[rev-vdW-DF2//r2SCAN+rVV10] bulk solid phase of PdCl2 [Pnnm], etch reaction PdCl2(s) + DME(g) → PdCl2(DME)(g) (DME = 1,2-dimethoxyethane) (remark: only r2SCAN+rVV10 has a lab check's verdict): overall reaction energy per atom removed = 0.87 eV